Task: estimate the PBEsol result for Zn-site Au (Au_Zn) in LaZnC in C2/m (sublattice concentration 1/8).
Answer: density of states within about 0.4 eV of the Fermi level 0.689 states/eV per atom

Q: What does rev-vdW-DF2 give for Ba2Pd4Sn3Bi in P-4m2?
A: The density of states within about 0.4 eV of the Fermi level is 0.523 states/eV per atom.

Task: estimate the HSEsol result for Ta2RhAl3 in P63/mmc.
Answer: density of states within about 0.4 eV of the Fermi level 0.450 states/eV per atom

Q: What does HISS give for Al-site Pb (Pb_Al) (site 1 of 2) in MnAl3 in I4/mmm (sublattice concentration 1/27)?
A: The density of states within about 0.4 eV of the Fermi level is 0.315 states/eV per atom, the spin polarisation near the Fermi level is -7.17 %, the net spin moment of the cell is 29.75 μB and the largest spin moment on one atom is 3.856 μB.